Computed values

Q: What does DFT-r2SCAN give for HfAsP (space group P4/nmm)?
A: The elastic stiffness constant C11 is 215 GPa, the elastic stiffness constant C12 is 89.4 GPa, the elastic stiffness constant C13 is 71.7 GPa, the elastic stiffness constant C33 is 262 GPa, the elastic stiffness constant C44 is 30.9 GPa and the elastic stiffness constant C66 is 101 GPa.

Q: What does DFT-r2SCAN give for Ti4Mo5 (space group C2/m)?
A: The elastic stiffness constant C11 is 279 GPa, the elastic stiffness constant C12 is 153 GPa, the elastic stiffness constant C13 is 130 GPa, the elastic stiffness constant C22 is 240 GPa, the elastic stiffness constant C23 is 151 GPa and the elastic stiffness constant C33 is 282 GPa.

Task: estimate the r²SCAN+rVV10 result for C5H13N3O5 (space group P21).
Answer: elastic stiffness constant C46 0.8 GPa

Q: What does r²SCAN+rVV10 give for CsCl-type rubidium iodide (space group Pm-3m)?
A: The elastic stiffness constant C11 is 33.3 GPa, the elastic stiffness constant C12 is 6.7 GPa and the elastic stiffness constant C44 is 7.4 GPa.

Q: What does DFT-r2SCAN give for UWB4 (space group Cmmm)?
A: The elastic stiffness constant C11 is 557 GPa, the elastic stiffness constant C12 is 47.4 GPa, the elastic stiffness constant C13 is 154 GPa, the elastic stiffness constant C22 is 501 GPa, the elastic stiffness constant C23 is 150 GPa and the elastic stiffness constant C33 is 401 GPa.

Q: What does DFT-r2SCAN give for PdPtS2 (space group Pmmm)?
A: The elastic stiffness constant C44 is 17.8 GPa, the elastic stiffness constant C55 is 22.2 GPa and the elastic stiffness constant C66 is 10.2 GPa.

Q: What does r²SCAN+rVV10 give for Zn3BeTe4 (space group I-42m)?
A: The elastic stiffness constant C11 is 79.9 GPa, the elastic stiffness constant C12 is 41.7 GPa, the elastic stiffness constant C13 is 41.7 GPa, the elastic stiffness constant C33 is 79.3 GPa, the elastic stiffness constant C44 is 37.7 GPa and the elastic stiffness constant C66 is 37.9 GPa.

Task: estimate the DFT-r2SCAN result for V3Ga (space group Cmcm).
Answer: elastic stiffness constant C44 67.2 GPa, elastic stiffness constant C55 102 GPa and elastic stiffness constant C66 86.3 GPa